TlRhO₄H₂ (C2/c) by r²SCAN+rVV10 → theoretical bandgap 1.13 eV
CaSrBaLi₄Si₂N₆ (C2) by HSE06 hybrid DFT → theoretical bandgap 3.16 eV